According to r2SCAN+SOC, a (11$\bar{2}$0)-oriented surface of rhombohedral Bi1 S1 Sc2 (space group R$\bar{3}$m) (3.8 Å thick) has a calculated E$_{gap}$ of 0.00 eV.